Q: What does DFT (r2SCAN) give for the (10-11) facet of hexagonal ZnSc2Ga2O7 in P6_3mc (remark: may be polar)?
A: The surface energy per unit area is 1.57 J m-2.

Q: What does DFT (PBE) give for the (0001) facet of hexagonal CsPtSb in P6_3/mmc?
A: The surface energy per unit area is 0.27 J m-2.

Task: estimate the DFT (PBE) result for the (310) surface of Nb in Im-3m.
Answer: surface energy per unit area 2.29 J m-2
Experiment gives Nb (Im-3m) a mean surface energy of 2.1 J/m² (high temperature, near melting point).

Task: estimate the r²SCAN+rVV10 result for the (001) facet of orthorhombic CrTh2N3 in Immm.
Answer: surface energy per unit area 1.72 J m-2

Q: What does r²SCAN+rVV10 give for the (010) facet of orthorhombic GeIrS in Pca2_1?
A: The surface energy per unit area is 1.08 J m-2.

Q: What does DFT (r2SCAN) give for the (112) surface of Zr2Ir2Zn in Immm?
A: The surface energy per unit area is 1.70 J m-2.

Task: estimate the r²SCAN+rVV10 result for the (001) surface of BaNiRuAs2 in P4/nmm (no spin).
Answer: surface energy per unit area 0.88 J m-2

Task: estimate the r²SCAN+rVV10 result for the (0001) facet of hexagonal lithium borocarbide in P6_3/mmc.
Answer: surface energy per unit area 1.42 J m-2